Calculated properties

Formula & System & Theory & Ionization energy [eV] \\
\hline
GaAlSe3 & neutral Al-on-Ga antisite in a sheet, 60-atom cell & HSE06 & 6.77 \\